According to DFT-r2SCAN, YbPO4 (I41/a) (at 300 K) has a median phonon MFP for thermal transport of 37 nm, a thermal-conductivity-weighted median phonon group velocity of 3.1 km s⁻¹ and a median lifetime of heat-carrying phonons of 11 ps.
At the DFT-r2SCAN level, Mg₂GeO₄ (Imma, #74) (at a temperature of 600 K) shows a median phonon MFP for thermal transport of 35 nm, a thermal-conductivity-weighted median phonon group velocity of 4.6 km s⁻¹ and a median lifetime of heat-carrying phonons of 7.0 ps.
At the DFT-r2SCAN level, Sc₂Te₃O₉ (P6₃/m, #176) (at a temperature of 600 K) shows a median phonon MFP for thermal transport of 10 nm, a thermal-conductivity-weighted median phonon group velocity of 2.0 km s⁻¹ and a median lifetime of heat-carrying phonons of 4.6 ps.
According to DFT-r2SCAN, Cu2GaBS4 (I-4) (at 300 K) has a median phonon MFP for thermal transport of 120 nm, a thermal-conductivity-weighted median phonon group velocity of 3.0 km s⁻¹ and a median lifetime of heat-carrying phonons of 31 ps.
At the DFT-r2SCAN level, IrSm₂K₂O₇ (R3̄c, #167) (at a temperature of 300 K) shows a median phonon MFP for thermal transport of 34 nm, a thermal-conductivity-weighted median phonon group velocity of 2.3 km s⁻¹ and a median lifetime of heat-carrying phonons of 12 ps.
According to DFT-r2SCAN, CaSi2B2O8 (Pnma) (at 600 K) has a median phonon MFP for thermal transport of 16 nm, a thermal-conductivity-weighted median phonon group velocity of 4.2 km s⁻¹ and a median lifetime of heat-carrying phonons of 3.8 ps.
According to DFT-r2SCAN, Sc4Se5S (C2/m) (at 600 K) has a median phonon MFP for thermal transport of 14 nm, a thermal-conductivity-weighted median phonon group velocity of 2.2 km s⁻¹ and a median lifetime of heat-carrying phonons of 6.1 ps.
At the DFT-r2SCAN level, CrB-type NbB (at a temperature of 600 K) shows a median phonon MFP for thermal transport of 190 nm, a thermal-conductivity-weighted median phonon group velocity of 4.0 km s⁻¹ and a median lifetime of heat-carrying phonons of 45 ps.